Simulation summary

compound; space group; system; theory; result
Ga7PAs2Sb4; No. 44; neutral antisite phosphorus on the arsenic sublattice (site 1 of 2), 28-site supercell; TASK; "calculated maximum bandgap in the neighbourhood of the Fermi energy 0.878 eV; calculated E_LUMO − E_HOMO 0.878 eV"
(110) VSnO4 surface; No. 109; 4.6 Å thick layer; PBEsol; magnetic moment 0.0 μ_B/atom